When zeta′-Au₅Sn is calculated with DFT-r2SCAN, the density of states within about 0.4 eV of the Fermi level is 0.271 states/eV per atom.